DFT results

Formula  System  Method  Remark  Result
an N dangling bond (backed by two Si) near the interface of SiO2 on Si3N4  4.4 Å into the amorphous Si3N4 from interface 1  hybrid DFT (HSE06)  one site in one model; this method missed its lab check  (0/-1) charge transition level above the a-Si3N4 VBM 1.30 eV
N vacancy near the interface of a Si3N4 layer on the polar faces of Al0.25Ga0.75N  1.8 Å into the amorphous Si3N4 from interface 2, the N face, (000-1), of Al0.25Ga0.75N against Si3N4, at a site bonded to 3 Si  hybrid DFT (HSE06)  one site in one model; this method missed its lab check  (+2/+1) charge transition level above the a-Si3N4 VBM 1.35 eV; (+2/+1) charge transition level below the CBM of amorphous Si3N4 3.09 eV; Et − Ev (+1/-1), Al0.25Ga0.75N 2.51 eV; (+1/-1) charge transition level below the CBM of Al0.25Ga0.75N 1.21 eV; (+1/-1) charge transition level above the a-Si3N4 VBM 1.95 eV; (+1/-1) charge transition level below the CBM of amorphous Si3N4 2.49 eV
N vacancy near the interface of a Si3N4 layer on the polar faces of GaN  6.0 Å into the GaN from interface 2, the N face, (000-1), of GaN against Si3N4, at a site bonded to 4 Ga  hybrid DFT (HSE06)  one site in one model; this method missed its lab check  (+1/0) charge transition level above the a-Si3N4 VBM 2.79 eV; (+1/0) charge transition level below the CBM of amorphous Si3N4 1.66 eV; Et − Ev (0/-1), GaN 3.11 eV; (0/-1) charge transition level below the CBM of GaN 0.10 eV; (0/-1) charge transition level above the a-Si3N4 VBM 2.86 eV; (0/-1) charge transition level below the CBM of amorphous Si3N4 1.58 eV
H interstitial near the Si3N4–Si(001) interface  0.2 Å into the Si from interface 2, bonded to 1 N at charge +1, bonded to 1 Si at charge -1  hybrid DFT (HSE06)  one site in one model; one charge is only metastable; includes a wider rearrangement of the stack; its depth differs with its charge; this method missed its lab check  (+1/-1) charge transition level above the a-Si3N4 VBM 3.10 eV; (+1/-1) charge transition level below the CBM of amorphous Si3N4 1.34 eV